{"compound": "(101) surface of α-cristobalite SiO2 with a single-silanol density of 4.9 nm⁻²", "system": "Ge atom (in C6H18Cl2GeSbSi2; bonded to 2 Cl and Sb, and to O of the surface) of the adsorbed product of the step O-GeCl3* + Sb(SiMe3)3 → O-GeCl2(Sb(SiMe3)2)* + SiMe3Cl (earlier: GeCl4 binds at O-H and loses Cl as HCl), surface concentration Γ = 0.61 nm⁻²", "method": "r2SCAN ΔSCF on r2SCAN+rVV10 geometries", "remark": "not checked against measurements; a 3p hole stands in for the 3d one; the product may have lower forms", "Ge 3d5/2 initial-state shift vs. Ge bound to 4 Cl in GeCl4(g) [eV]": -0.90}